Compound, Space group, System, Functional, Remark, Result, measured
SnSi5Ge6, Cm, -1.2% axial strain in the [100] direction, GGA-PBE, doubtful: the gap is so narrow that the bands may be inverted, mean electron effective mass 0.11 m_e, -
In2GaAsSb2, P3m1, at 6 GPa, GGA-PBE, -, volume 29 Å³/atom, -
orthorhombic FeSe, Cmme, -0.75% biaxial strain in the (001) plane, HSE, -, largest spin moment on one atom 3.158 μB, -
BiSnInAg9, Amm2, -0.75% axial strain in the [100] direction, GGA-PBE, -, density of states within about 0.4 eV of the Fermi level 0.276 states/eV per atom, -
α-Ga4GeO8, C2/m, -, GLLB-SC, -, hole mass (harmonic mean over directions) 3.723 m_e, -
Al3Ni, P-6m2, -, GGA-PBEsol, -, density 4.084 g/cm³; mean distance to the nearest neighbour 2.538 Å; lattice constant a 2.819 Å; lattice constant c 8.251 Å; mean distance from the Ni site to its 6 nearest neighbours 2.444 Å, Al3Ni (Pnma): density 4 g/cm³
BaFe2S3, Cmcm, +1.5% uniaxial strain along [100], PET-MAD-S 1.6 (machine-learned potential), -, "energy relative to the unstrained cell 0.902 meV/atom; uniaxial stress, positive in tension 0.974 GPa", -
Al2SrTe4, I422, -, rev-vdW-DF2, -, shear modulus (Hill average) 17.38 GPa; Young's modulus (Hill average) 43.36 GPa; elastic constant C11 39.28 GPa; elastic constant C12 22.40 GPa; elastic constant C13 16.02 GPa, -
Ti3SiSe8, C2/m, -1.6% biaxial strain in the (100) plane, GGA-PBEsol, -, lattice constant a 11.23 Å; lattice constant b 7.016 Å; lattice constant c 6.164 Å; density 5.495 g/cm³; mean distance to the nearest neighbour 2.467 Å; shortest distance from Ti to its first shell of neighbours 2.460 Å, -
ordered Hf0.25Zr0.75Se2, Cmmm, -, GGA-PBEsol, -, volume 23 Å³/atom, -
AlB2-type NbB2, -, (0001) in-plane biaxial strain of -1.2%, optB88-vdW, -, lowest optical phonon at the zone centre (negative if imaginary) 402.4 cm⁻¹, -
NiN6H12O4, C2/m, -, DFT-LDA, doubtful: it includes the strain energy of another functional's geometry, formation energy -0.7 eV/atom, -